Simulation summary

Experiment gives ZnSiP2 (I-42d) at ambient pressure a band gap of 2.13 eV (77 K, pseudodirect or indirect, weak, E perpendicular to c, possibly defect-related, absorption).
Q: What does HSE06 give for chalcopyrite zinc silicon phosphide (P = 10 GPa)?
A: The calculated electronic band gap is 1.82 eV.